First-principles data

Calculations on CaNa2S2 [P-3m1] with r2SCAN+D3(BJ) yield a conduction-band effective mass of 0.31 m_e.

With r²SCAN, we obtain for Fe2CuPt [P4/mmm] a density of states within about 0.4 eV of the Fermi energy of 0.515 states/eV per atom, a spin polarisation of the electronic states near the Fermi level of -59.50 %, a Γ-point frequency of the computational cell's topmost phonon branch of 266.0 cm⁻¹ and a highest spin magnetic moment among all atomic sites of 3.109 μ_B.

With GGA-PBEsol, we obtain for cubic caesium germanium bromide [Pm-3m] a Γ-point frequency of the computational cell's topmost phonon branch of 162.0 cm⁻¹.

With AM05, we obtain for SrZrAu2 [P4/mmm] a density of states within about 0.2 eV of the Fermi energy of 0.933 states/eV per atom, an average Fermi velocity of 3.294 10⁵ m/s and an elastic stiffness coefficient c12 of 82.49 GPa.

Calculations on MgSnTe2 [R-3m] with HSE12s yield a density of states within about 0.2 eV of the Fermi energy of 0.012 states/eV per atom.

With GGA-PBEsol, we obtain for GeSi5 [I-4m2] a lowest q = 0 optical phonon frequency ν_opt (minus sign if imaginary) of 107.3 cm⁻¹, a mean phonon thermal conductivity κph at a temperature of 300 K of 54.31 W m⁻¹ K⁻¹, a κL (⊥ c, 300 K) of 58.63 W m⁻¹ K⁻¹ and a direction-averaged lattice contribution to the thermal conductivity at 300 K with every element isotopically pure of 59.35 W m⁻¹ K⁻¹.

Calculations on YWO4 [Cmmm] ((001) plane strained biaxially by -3%, remaining dimensions unchanged) with BEEF-vdW yield a density of states within about 0.2 eV of the Fermi energy of 0.422 states/eV per atom, a strain energy Es of 30.23 meV per atom and a mean in-plane stress σ∥ (positive = tensile) of -12.37 GPa.

With LDA, we obtain for Ba3AlO [Pm-3m] (in the Ba3InO lattice) a density of states within about 0.2 eV of the Fermi energy of 0.948 states/eV per atom.

With BEEF-vdW, we obtain for Ti4ZnCoN2 [Amm2] (+1.2% (010) biaxial strain) a density of states within about 0.2 eV of the Fermi energy of 0.628 states/eV per atom.

With r2SCAN+D3(BJ), we obtain for ordered Zr0.5Ti0.5Te2 [P2/m] (+2.4% (100) biaxial strain) a density of states within about 0.2 eV of the Fermi energy of 0.322 states/eV per atom, a strain energy Es of 9.830 meV per atom and a mean in-plane stress σ∥ (positive = tensile) of 2.150 GPa.

Calculations on MgCd2S3 [P3m1] (-1% biaxial strain in the (0001) plane) with GGA-PBEsol yield a strain energy Es of 1.396 meV per atom and a mean in-plane stress σ∥ (positive = tensile) of -0.933 GPa.

With r²SCAN, we obtain for MoPt2-type VPt2 ((010) plane strained biaxially by -2.25%, remaining dimensions unchanged) a lowest q = 0 optical phonon frequency ν_opt (minus sign if imaginary) of 116.9 cm⁻¹.